Calculated properties

* InGaZnO4 [#10], N–Al complex (N_O–Al_Zn), row-ordered Ga/Zn, charge state 0, at the O site coordinated by 2 Ga (1.89–1.90 Å) and 2 Zn (1.99–2.34 Å): r²SCAN (remark: such values missed their lab check) initial-state O 1s binding-energy shift from the perfect crystal (one atom 4.0 Å from the defect's centre) -0.01 eV, initial-state O 1s binding-energy shift from the perfect crystal (one atom 4.4 Å from the defect's centre) -0.10 eV
* amorphous SiO2 film surface with an areal OH density of 4.1/nm², reaction O-H* + HfCl4 → O-HfCl3* + HCl at a full inhibitor layer of dichlorodimethylsilane (bound by SiMe2Cl2 + H* → SiC2H6Cl* + HCl; 2.8 per nm²), 1.45 nm² surface unit cell: r2SCAN+rVV10 (remark: one patch of a glass that a learned potential made; the slab has a lower form) reacting H-Cl distance at the transition state 1.41 Å, reacting Hf-O distance at the transition state 2.09 Å, reacting O-H distance at the transition state 1.45 Å, reacting Hf-Cl distance at the transition state 2.68 Å
* β-Ga2O3 [C2/m], N on O's site next to a vacancy of O, in the lowest form on its migration path: GGA-PBEsol (remark: a rival form or path lies close; not checked against measurements) lowest principal value of the elastic dipole (positive if it expands the crystal) (charge -1, Fermi level at the valence band top) -6.1 eV, middle principal value of the elastic dipole (positive if it expands the crystal) (charge -1, Fermi level at the valence band top) 1.4 eV, highest principal value of the elastic dipole (positive if it expands the crystal) (charge -1, Fermi level at the valence band top) 5.1 eV
* MgO [Fm-3m], in tension along [111], other stresses relaxed: RPBE (remark: past the first instability in r2SCAN) true tensile stress (at 32.5% tensile strain) 62.3 GPa, true tensile stress (at 35% tensile strain) 63.2 GPa, true tensile stress (at 37.5% tensile strain) 63.8 GPa, true tensile stress (at 40% tensile strain) 64.0 GPa, true tensile stress (at 42.5% tensile strain) 63.7 GPa, true tensile stress (at 45% tensile strain) 63.4 GPa
* gas-phase electron-impact dissociative ionization SnH2(C2H4) + e⁻ → SnH2⁺ (weakly bound complex) + C2H4 + 2e⁻: PBE0-D3(BJ)//ωB97X-D3(BJ) (remark: not checked against measurements) thermochemical threshold energy at 0 K 8.39 eV
* I⁻ + TaO2⁺ ion-pair channel of gas-phase TaO2I under electron impact: B2GP-PLYP-D3(BJ)//ωB97X-D3(BJ) (remark: not checked against measurements) thermochemical threshold energy at 0 K 8.94 eV
* one Xe atom on free-standing graphene with a six-atom hole (one ring) whose 6 rim atoms each carry one H: RPBE-D3(0) on r2SCAN+rVV10 geometries (remark: r2SCAN+rVV10 missed its lab check on the few such cases measured; partly strain, at r2SCAN+rVV10's lattice constant) energy relative to the free gas (at the transition state for passing through) 3.82 eV, barrier to pass through the sheet from its physisorption well 4.00 eV
* amorphous Al2O3 film surface with an areal OH density of 7.2/nm², reaction O-[C3H9Si]* + Ru(EtCp)2 → O-Ru(EtCp)* + [C3H9Si]EtCp (Ru(EtCp)2 = bis(ethylcyclopentadienyl)ruthenium) at a full inhibitor layer of (dimethylamino)trimethylsilane (bound by SiMe3(NMe2) + H* → SiC3H9* + C2H7N; 2.7 per nm²), less one molecule per cell,, cell footprint 1.11 nm², gas pressure set to 10 Pa: transition-state theory on optB88-vdW//r2SCAN+rVV10 (remark: not checked against measurements; one patch of a glass that a learned potential made; the slab has a lower form; with estimated vibrations) log10 of the rate constant of the reaction from the adsorbed state in s⁻¹ (250 °C) -21.2
* third saddle point along the reaction path for Si–O bond rupture by HF in water-solvated Si(OH)3-OSiH3 (cluster model for SiO2), 3 further explicit waters, etchant at 1 mol/L, associative path; at this point: Si-O breaks: B3LYP-D4/C-PCM Si-O distance (bond to the leaving group) 2.288 Å, magnitude of the imaginary frequency 138 cm-1
* gaseous LiCl, name: lithium chloride: binary-encounter-Bethe (BEB) theory on Hartree-Fock orbitals with an ωB97M-V threshold (remark: not checked against measurements) total electron-impact ionization cross section at 10 eV 0.00498 Å², total electron-impact ionization cross section at 12 eV 0.797 Å², total electron-impact ionization cross section at 15 eV 2.10 Å², total electron-impact ionization cross section at 20 eV 3.66 Å², total electron-impact ionization cross section at 30 eV 5.27 Å², total electron-impact ionization cross section at 50 eV 6.17 Å²
* 4H-SiC [P63mc], interstitial B, 4H polytype, charge 0, spin 1/2, about Cs symmetry, nucleus: Si with 3 C at 1.86 to 1.89 Å and 1 B at 1.90 Å, 2.57 Å from the atom with the most spin: DD-PBE0 on HSE06 geometries (remark: this charge is never the stable one; the isotropic part lacks core polarization) isotropic ²⁹Si hyperfine coupling a -146 MHz, axial ²⁹Si hyperfine coupling b (A∥ = a + 2b) -12.5 MHz
* gaseous NbI2⁻, quintet, anion of: niobium diiodide: ωB97X-D3(BJ) harmonic wavenumber (mode 2 of 4 in ascending order) 33 cm-1, harmonic wavenumber (mode 3 of 4 in ascending order) 133 cm-1, harmonic wavenumber (mode 4 of 4 in ascending order) 233 cm-1
* amorphous indium gallium zinc oxide with an atomic ratio of In:Ga:Zn = 1:1:2, In atom (bonded to 6 O; 3.74 Å from the defect) at an O vacancy holding one H (charge +1; as H on metal; the missing O was bonded to 1 In, 1 Ga and 2 Zn; nearest metals Zn at 2.0 Å, Zn at 2.0 Å, In at 2.2 Å, Ga at 2.5 Å and Zn at 3.4 Å): LAK on r2SCAN geometries (remark: such values missed their lab check, which had only other elements; a learned potential made the glass) quadrupole coupling C_Q of ¹¹⁵In 194 MHz
* gaseous MgBr2⁺, doublet, cation of: magnesium dibromide: ωB97X-D3(BJ) zero-point energy 0.053 eV
* interstitial H in non-crystalline Ga-Zn oxide of metal ratio Ga:Zn = 1:5, 150-atom supercell, sample 1: HSE06 + transition-state theory with r2SCAN prefactors (remark: a learned potential made the glass; the activation energy is too high, to judge by measurements) activation energy of the defect's diffusivity (charge +1, 100 to 400 °C) 1.42 eV, log10 of the diffusivity's Arrhenius prefactor in cm²/s (charge +1, 100 to 400 °C) -0.6
* WC [#187]: PBEsol on rescaled r2SCAN geometries (remark: not checked against measurements) bulk ballistic conductance per area at 300 K (along [11-20]) 0.303 ×10¹⁵ S/m²
* twofold-coordinated N with a dangling bond (bonded to two Si) near Si3N4/Al0.25Ga0.75N interfaces on polar Al0.25Ga0.75N faces, 5.2 Å into the amorphous Si3N4 from interface 1, the metal face, (0001), of Al0.25Ga0.75N against Si3N4, total charge 0, reaction: N• + H2 → N-H + H: r2SCAN+rVV10 (remark: one path at one site in one model; not checked against measurements) energy of the initial state relative to the neutral dangling bond alone and H2 in the gas 0.27 eV, energy of the transition state relative to the neutral dangling bond alone and H2 in the gas 0.90 eV, energy of the final state relative to the neutral dangling bond alone and H2 in the gas 0.17 eV, reaction energy from separated reactants to separated products 0.27 eV
* gas-phase dissociative ionization e⁻ + BCl2(OPh) → BCl2 + OPh⁺ + 2 e⁻: PBE0-D3(BJ)//ωB97X-D3(BJ) (remark: not checked against measurements) thermochemical threshold energy at 0 K 13.45 eV
* isolated neutral Li–Tl diatomic system, lowest-energy state found, with respect to the isolated atoms: scalar-relativistic CCSD(T) (remark: not checked against measurements; lacks spin-orbit coupling, which matters here) interaction energy (0.7 Å apart) 152.6 eV, interaction energy (0.8 Å apart) 97.51 eV, interaction energy (0.9 Å apart) 63.03 eV, interaction energy (1 Å apart) 41.33 eV, interaction energy (1.1 Å apart) 27.60 eV, interaction energy (1.2 Å apart) 18.76 eV
* amorphous indium gallium zinc oxide with an atomic ratio of In:Ga:Zn = 1:4:1, O atom (bonded to 1 In and 2 Ga; 3.16 Å from the defect) at an O vacancy holding one H (charge +1; as H on metal; the missing O was bonded to 3 Ga; nearest metals Ga at 1.8 Å, Ga at 2.0 Å, Ga at 2.2 Å, Ga at 3.1 Å and Zn at 3.1 Å): LAK on r2SCAN geometries (remark: such values missed their lab check; a learned potential made the glass) quadrupole coupling C_Q of ¹⁷O 5.47 MHz
* TiO2:Al,P (α-PbO2 type, 1 Al_Ti + 1 P_Ti per 16 f.u.), minimum-energy configuration among those examined, symmetry P1, at zero applied stress: r2SCAN+rVV10 (remark: not checked against measurements; the α-PbO2-type cell's phonons weren't tested) shortest lattice constant 4.491 Å, middle lattice constant 4.845 Å, longest lattice constant 5.432 Å, volume per formula unit 29.55 Å³, largest displacement from an ideal site 0.24 Å
* NH2/NH-terminated amorphous Si3N4 (4.3 NH2/nm², 4.3 NH/nm²), inhibitor layer of phenol (bound by phenol → C6H5O* + H*, opening a bond of the surface), 1.16 nm² surface unit cell: r2SCAN+rVV10 (remark: this method missed its lab check on layers' densities and losses; one patch of a glass that a learned potential made; sensitive to the site; the slab has a lower form) reaction energy per added molecule (from 0 to 0.9 per nm²) -1.89 eV, reaction energy per added molecule (from 0.9 to 1.7 per nm²) -1.81 eV, reaction energy per added molecule (from 1.7 to 2.6 per nm²) -1.15 eV
* polar orthorhombic (Pca21) ZrO2 with Sr on 6.25% of the cation sites and Mo on 6.25% of the cation sites, stress-free, one quasi-random Zr28Sr2Mo2O64 cell, single domain, axis 1 the long one and 3 along the polarization as counted from fluorite: r2SCAN+rVV10 (remark: not checked against measurements) piezoelectric constant e31 -3.28 C/m², piezoelectric constant e32 -2.76 C/m², piezoelectric constant e15 -0.33 C/m², piezoelectric constant e24 0.88 C/m²
* F⁻ production by DEA to gas-phase MoF(NH2) with Mo(NH2) as the neutral fragment: PBE0-D3(BJ)//ωB97X-D3(BJ) (remark: not checked against measurements; a structure keeps a stray imaginary mode) thermochemical threshold energy at 0 K 2.24 eV
* wurtzite ZnO(0001), hydroxylated (5.6 bridging OH nm⁻²), after HF uptake of 0.9 nm⁻², surface unit cell of 1.08 nm²: r2SCAN+rVV10 (remark: a rebuilt layer, which a real surface needn't reach; the polar slab has an unscreened field) shift of the vacuum level from the unmodified surface (against the potential deep in the slab) 0.98 eV
* reaction of IrF6 with HCl to form IrClF5 and HF in the gas phase: transition-state theory with Eckart tunneling on PBE0-D3(BJ)//ωB97X-D3(BJ) (remark: the same calculation in ωB97M-V missed its lab check on rates; one step's saddle wasn't found in DFT; strong spin-orbit coupling is left out) log10 of the rate constant in cm³ molecule⁻¹ s⁻¹ (100 °C, high-pressure limit) -29.7, log10 of the rate constant in cm³ molecule⁻¹ s⁻¹ (200 °C, high-pressure limit) -25.7, log10 of the rate constant in cm³ molecule⁻¹ s⁻¹ (300 °C, high-pressure limit) -23.1, log10 of the rate constant in cm³ molecule⁻¹ s⁻¹ (400 °C, high-pressure limit) -21.3
* dissociation step *CH2CHCH → *C2H2 + *CH2 on the (111) facet of Cu: harmonic transition-state theory on r2SCAN+rVV10//rev-vdW-DF2 (remark: the same calculation in rev-vdW-DF2 missed its lab check on barriers) log10 of the forward rate constant in s⁻¹ (200 °C) -2.0, log10 of the forward rate constant in s⁻¹ (300 °C) 0.6, log10 of the forward rate constant in s⁻¹ (400 °C) 2.5, log10 of the backward rate constant in s⁻¹ (300 °C, per site at unit coverages) 6.8
* GaAs (F-43m) with 6.25% of the As atoms replaced by Bi (1.4×10²¹ cm⁻³), neutral dopants in a periodic supercell, undoped r2SCAN lattice parameters, without SOC: r²SCAN (remark: not checked against measurements) shift of the valence band edge on doping (aligned at the host's cores) 0.144 eV, spectral weight kept by the valence band edge 92 %, share of the valence band edge on Bi 11 %, shift of the conduction band edge on doping (aligned at the host's cores) 0.043 eV, spectral weight kept by the conduction band edge 94 %, share of the conduction band edge on Bi 1.9 %
* the hcp Ru(0001) / 3.5 S atoms per nm² / hcp Ru(0001) junction, listed from the bottom up, close-packed rows parallel: r²SCAN (remark: this method missed its lab check; an idealized interface; the parted faces rebuild) work of separation (at the weakest cut) 4.16 J/m²
* H–Si(100)(2×1) with one Si–H bond per dimer atom, band of the rock of CH3 bonded to N (the highest in wavenumber of 3 such; 2 modes per cell) at the reacting site after the step Si-H* + HfCp(NMe2)3 → Si-Hf(C5H5)(NMe2)2* + HNMe2, 1.2 nm² supercell: GGA-PBEsol (remark: the product may have lower forms) harmonic wavenumber (intensity-weighted mean) 1238 cm-1
* the gas-phase reaction SbH2Cl → SbH + HCl: CCSD(T)//ωB97M-V (remark: not checked against measurements; the products need a change of spin) activation enthalpy at 298 K (one step) 203.1 kJ/mol
* polar Pca2₁ orthorhombic HfO2, coherent with the (111) plane of the polar phase at -3% biaxial strain, in its own most stable orientation: GGA-PBEsol (remark: not checked against measurements) shortest edge of the pseudocubic cell 4.973 Å, middle edge of the pseudocubic cell 4.989 Å, longest edge of the pseudocubic cell 5.159 Å